DFT results

Compound; System; Method; Remark; Fermi-referenced W 4f7/2 XPS binding energy calibrated to a single measured peak [eV]; EB(W 4f7/2) − EB(substrate W 4f7/2) [eV]; Initial-state component of the W 4f7/2 binding energy shift with respect to the substrate line [eV]; Core-hole screening contribution to the W 4f7/2 BE shift relative to the substrate signal [eV]
bare W(110) slab; "surface W atom (bonded to H and 10 W, and to S of the adsorbate; 0.1 Å above the adsorbate-free surface's top heavy atom) beside reacted PhSH (split into C6H5S (on W) and H (on W)), coverage 0.88 per nm²"; r2SCAN ΔSCF on r2SCAN+rVV10 geometries; "its lab check passed, but had no case like this; other products may be lower"; 31.33; -0.06; 0.10; -0.16